First-principles data

Q: What does LAK give for AlIn₄Sb₅ (R3m) (remark: doubtful: it includes the strain energy of another functional's geometry)?
A: The ΔHf is -0.28 eV atom⁻¹.